Simulation summary

Task: estimate the r2SCAN+rVV10 result for a 5-layer stack of MoS2 in AbA CaC AbA BaB AcA stacking (stacking listed bottom to top, anions in uppercase) (remark: not checked against measurements).
Answer: V_5 − V_4 (mean electrostatic potential at each layer's atoms, layers numbered from the bottom) -61.7 mV and Δn$_e$ transferred upwards from layer 4 to layer 5 1.79 ×10¹² cm⁻²